[SevenNet-0 (machine-learned potential)] intermetallic ZrTiV₄Mo₆ (C2/m, No. 12): atomic volume = 15.5 Å³/atom